DFT results

Calculations on Mn3Fe5Co8 (R-3m) with r²SCAN yield a net magnetization of 2.31 Bohr magnetons per atom. Calculations on monoclinic CoSc2Ge2 (#12) with r²SCAN yield a volume of 17.0 Å^3/atom.